HSE06 run on Ta₂Ti₂Cu₃ [P3m1] finished: transverse speed of sound in a polycrystal = 2.296 km/s, elastic Debye temperature = 312.0 K
PBEsol run on NbCo₅ (100) surface [Cmmm], d_slab = 5.3 Å finished: surface energy = 3.04 J/m²
OFR2 run on Y₃AlC₃ [Pmma], C-site O (next to 1 Al), 1 out of 12 (remark: doubtful: it includes the strain energy of another functional's geometry) finished: substitution energy = -4.31 eV
PBEsol run on CuSiP₂ [I4̄2d] finished: energy of formation = -0.14 eV per atom
HISS run on B2 iron monosilicide (remark: doubtful) finished: density of states within about 0.4 eV of the Fermi level = 0.047 states/eV per atom
HSE06 run on MgLa₂Rh₄Si₃ [P4̄m2], neutral Rh-on-Si antisite (5-fold site), supercell size: 30 atoms finished: density of states within about 0.4 eV of the Fermi level = 0.402 states/eV per atom
EAM (force field) run on TaPt₁₄Cu [P4/mmm] finished: elastic constant C44 = 82.66 GPa, Poisson's ratio (Hill average) = 0.393
HSE06 run on Ca₄GeTe₄S [I4] finished: volume = 30.3 Å³ per atom
r2SCAN run on ordered Hg₀.₅Zn₀.₅Te [P2], Zn-site Ga (site 2 of 2), 1 out of 6 finished: lattice constant a = 6.416 Å, lattice constant b = 6.394 Å, lattice constant c = 9.965 Å, mean distance from the doped site to its 4 nearest neighbours = 2.699 Å, change in volume per atom = 1.587 %
r²SCAN-L run on CuAl2-type dichromium boride, B-site Ga, 1 out of 8 (remark: doubtful: it includes the strain energy of another functional's geometry) finished: substitution energy = 3.27 eV
r2SCAN run on ZrAlMoN₃ (110) surface [I4mm], d_slab = 4.3 Å finished: work function = 2.94 eV
HSE06 run on YScCSe [R3m], (11-20) surface, 7.1 Å film finished: mean distance to the nearest neighbour = 2.287 Å, distance between the film's outermost nuclei = 6.536 Å, shortest distance between two atoms = 2.131 Å
r²SCAN+rVV10 run on RhPt₂Cu₈ (001) surface [C2/m], d_slab = 11.1 Å finished: calculated band gap = 0.00 eV
HSE12+SOC run on Mg2Zn3S4Te [R3m], (11-20) surface, 5.9 Å film finished: calculated smallest direct gap = 3.377 eV
MACE-MPA-0 (machine-learned potential) run on La₃Pt₃Ge [P1̄] finished: shear modulus (Hill average) = 19.42 GPa, Young's modulus (Hill average) = 53.81 GPa, Poisson's ratio (Hill average) = 0.386, longitudinal speed of sound in a polycrystal = 3.150 km/s, transverse speed of sound in a polycrystal = 1.359 km/s, elastic Debye temperature = 157.9 K
EAM (force field) run on AuAg (100) surface [Pmma], d_slab = 11.9 Å finished: surface energy = 0.95 J/m²
r2SCAN run on ilmenite-type zinc metatitanate, Zn-site Ge, 1 out of 8 finished: lattice constant a = 5.092 Å, lattice constant c = 13.98 Å, mean distance from the doped site to its 6 nearest neighbours = 2.209 Å, change in volume per atom = 1.636 %
HISS run on RhPtSi [F4̄3m], Pt-site Zn, 1 out of 8 finished: density of states within about 0.4 eV of the Fermi level = 0.200 states/eV per atom
WC run on TiVO4 [Pca21], Sb substituting for V, 1 in 8 finished: net spin moment of the cell = 8 μB, largest spin moment on one atom = 1.534 μB
MS2 run on InGa2As2Sb [Imm2], (100) surface, 8.4 Å film (remark: doubtful: it includes the strain energy of another functional's geometry) finished: surface energy = 0.53 J/m²
AM05 run on L12 titanium trialuminide [Pm3̄m], Ti-site Nb, 1 out of 8 (remark: doubtful: it includes the strain energy of another functional's geometry) finished: substitution energy = 0.43 eV
PBEsol run on Mg₃Y₃AuAgCu [P3], neutral Ag-on-Mg antisite, relative to the pure elements, supercell of 27 atoms finished: defect formation energy = -0.08 eV
PBEsol run on MgZnSi2As4 [Ama2] finished: energy of formation = -0.13 eV per atom
AM05 run on Mn₃SnN [Pm3̄m], N-site C, 1 out of 7 finished: density of states within about 0.4 eV of the Fermi level = 0.936 states/eV per atom, spin polarisation near the Fermi level = -24.27 %, net spin moment of the cell = 17.87 μB, largest spin moment on one atom = 0.908 μB